Calculated properties

When SiClF₃(ads) → SiF₃(ads) + Cl(ads) on Si-terminated NbSi₂(10-12) is calculated with harmonic transition-state theory on RPBE//rev-vdW-DF2, the log10 of the backward rate constant in s⁻¹ (300 °C, per site at unit coverages) is 1.3 and the log10 of the reaction probability per collision from the gas (300 °C) is -11.2.

When a Zn atom (neighbours O at 1.91, 1.91, 1.93 and 2.09 Å; nearest metal Zn at 2.87 Å; 2.53 Å from the defect) at interstitial H (charge 0; as H on metal; nearest metals Zn at 1.8 Å, In at 2.4 Å, Zn at 2.5 Å, In at 2.9 Å and Ga at 3.2 Å) in amorphous InGaZnO4 of low density (5.53 g/cm³) is calculated with DFT-r2SCAN (remark: a learned potential made the glass; the isotropic part lacks core polarization; this form is never the stable one in HSE06), the isotropic ⁶⁷Zn hyperfine coupling is -8.2 MHz, the principal ⁶⁷Zn hyperfine value (smallest in size) is -7.6 MHz, the principal ⁶⁷Zn hyperfine value (middle in size) is -8.2 MHz and the principal ⁶⁷Zn hyperfine value (largest in size) is -8.6 MHz.

We ran DFT-PBEsol on off-center Cl on W's site in Al5W [P6322] (remark: not checked against measurements) and found that its formation energy relative to that of Cl's most stable site (extreme Al-rich limit, where a native defect costs no energy) is 0.00 eV, its formation energy relative to that of Cl's most stable site (extreme W-rich limit, where a native defect costs no energy) is 1.84 eV and its formation energy relative to that of Cl's most stable site (chemical potentials midway between their two extremes) is 0.36 eV.

We ran LAK on r²SCAN geometries on a Zn atom (bonded to 4 O; 2.55 Å from the defect) at interstitial H (charge -1; as H on metal; nearest metals Zn at 1.7 Å, In at 1.9 Å, Zn at 2.5 Å, Zn at 3.2 Å and In at 3.3 Å) in amorphous ternary oxide containing indium and zinc in a mole ratio of 1 to 1 (remark: such values missed their lab check; a learned potential made the glass; usually not the lowest form at this charge) and found that its quadrupole coupling C_Q of ⁶⁷Zn is -17.4 MHz.

When the reactant complex of the gas-phase reaction HfCpCl3 + Si(OH)(OSiH3)3 → HfCp(OH)Cl2 + SiCl(OSiH3)3 (singlet; second reactant: a molecular model of a lone silanol; surface modeled: silica) is calculated with PBE0-D3(BJ)//ωB97X-D3(BJ) (remark: not checked against measurements), the enthalpy at 298 K relative to the separated reactants is -58.7 kJ/mol.

We ran DFT-r2SCAN on the jump of one host Si atom into a neighboring Si vacancy in HfSi2 [Cmcm] (3.4 Å jump with fractional vector 0, -0.2, -0.5, from the 4c Si site whose nearest neighbor is Si at 2.58 Å to the 4c Si site whose nearest neighbor is Si at 2.39 Å) (remark: not checked against measurements) and found that its energy barrier is 1.86 eV and its energy barrier of the reverse jump is 1.17 eV.

We ran DFT-r2SCAN on interstitial H (charge 0; as H on metal; nearest metals Zn at 1.8 Å, Zn at 1.8 Å, Zn at 1.9 Å, Zn at 2.8 Å and In at 3.2 Å) in amorphous ternary oxide containing indium and zinc in a mole ratio of 1 to 2 (remark: not checked against measurements; a learned potential made the glass; this form is never the stable one in HSE06) and found that its standard deviation of the whole ESR pattern from In, Ga and H hyperfine splittings is 14.4 mT, its standard deviation of the whole ESR pattern from In, Ga and H hyperfine splittings (without the nucleus that adds most) is 6.0 mT and its participation ratio of the spin (as a share of a cell of about 160 atoms) is 0.061.

We ran one-shot HSE06 on r²SCAN+rVV10 orbitals and geometries on a freestanding (100)-oriented monoclinic HfO₂ (P21/c) thin film with a thickness of 6 cation layers (with 2 H2O taken up on each face per 27 Å² cell) (remark: not checked against measurements; sensitive to the arrangement of H; the k-mesh can miss a band edge) and found that its ionisation energy (mean of both faces) is 7.91 eV, its electron affinity (mean of both faces) is 1.96 eV and its calculated band gap (counting any surface states) is 5.94 eV.

When the reaction Si-C + H2O → Si-OH + H-C of one molecule with one Si-C bond in amorphous hydrogenated silicon carbide (a-SiC:H) containing 42 at.% hydrogen (Si₄₀C₄₄H₆₀ model) (at one 1.9 Å bond picked for a low transition state, with the attacked Si bonded to 4 C, and the leaving C to 4 Si at angles of 86°, 121° and 122° to the bond, with the molecule beside it, before it reacts) is calculated with r²SCAN+rVV10 (remark: the glass is a bond-switching model), the distance from the attacked Si to the leaving C is 1.91 Å, the distance from the attacked Si to the molecule's O is 3.26 Å, the distance from the molecule's O to the transferred H is 0.97 Å and the distance from the leaving C to the transferred H is 2.09 Å.

We ran rev-vdW-DF2//r²SCAN+rVV10 on the reaction Mo(CO)6 → Mo(CO)5* + CO (neutral ligand's displacement) on OH-terminated α-cristobalite SiO₂(101), 4.9 single SiOH/nm² (1.63 nm² cell) (remark: not checked against measurements) and found that its adsorption energy before reaction (negative if bound) is -0.43 eV, its reaction energy (from the separated reactants to the separated products) is 0.55 eV, its reaction energy (from the separated reactants to the adsorbed products, before desorption) is 0.40 eV and its desorption energy of the gaseous product is 0.15 eV.

When AlClF on the mixed aluminum/rhodium-terminated RhAl (110) surface is calculated with rev-vdW-DF2, the net Bader charge on the adsorbate is 0.27 e, the work function change on adsorption (one adsorbate per 1.01 nm²) is 0.51 eV and the highest harmonic wavenumber of the adsorbate is 562 cm-1.

When the gas-phase ion-pair formation e⁻ + iPr → CMe2⁺ + H⁻ + e⁻ (parent molecule: isopropyl radical) is calculated with ωB97M-V//ωB97X-D3(BJ) (remark: not checked against measurements), the thermochemical threshold energy at 0 K is 11.08 eV.

When an O atom (in CHO2; bonded to C, and to Rh of the surface) of reacted HCOOH (split into CHO2 (on Rh) and H (on Rh)) on clean Rh(111) surface (coverage 1.01 per nm²) is calculated with r²SCAN ΔSCF on r²SCAN+rVV10 geometries (remark: not checked against measurements; other products may be lower), the core-level O 1s binding-energy shift (relative to O bonded to C in gaseous HCOOH, after adding the adsorbate-free surface's work function) is -2.81 eV, the initial-state part of the O 1s shift (relative to O bonded to C in gaseous HCOOH, after adding the adsorbate-free surface's work function) is 1.31 eV and the final-state (screening) part of the O 1s shift (relative to O bonded to C in gaseous HCOOH, after adding the adsorbate-free surface's work function) is -4.12 eV.

When Al₂O₃ [R-3c] (corundum-type structure, in uniaxial strain normal to (10-10), lateral lattice held) is calculated with DFT-r2SCAN, the distance between the Al-O neighbours that the load stretches most (at 0% tensile strain) is 1.967 Å, the distance between the Al-O neighbours that the load stretches most (at 1.2% tensile strain) is 1.984 Å, the distance between the Al-O neighbours that the load stretches most (at 3% tensile strain) is 2.011 Å, the distance between the Al-O neighbours that the load stretches most (at 6% tensile strain) is 2.064 Å, the distance between the Al-O neighbours that the load stretches most (at 9% tensile strain) is 2.122 Å and the distance between the Al-O neighbours that the load stretches most (at 12% tensile strain) is 2.230 Å.

We ran ωB97M-V//PBE0-D3(BJ) on the gas-phase reaction [Ti(NCO)4]2 → 2 Ti(NCO)4 (remark: not checked against measurements) and found that its dissociation enthalpy at 298 K is 48.5 kJ/mol, its Gibbs energy of reaction at 298 K and 1 bar is -5 kJ/mol, its Gibbs energy of reaction at 500 K and 1 bar is -42 kJ/mol and its Gibbs energy of reaction at 700 K and 1 bar is -79 kJ/mol.

When anion dissociation (GeHCl⁻ → GeCl + H⁻, gas phase) is calculated with ωB97M-V//ωB97X-D3(BJ) (remark: not checked against measurements), the dissociation energy at 0 K is 3.25 eV.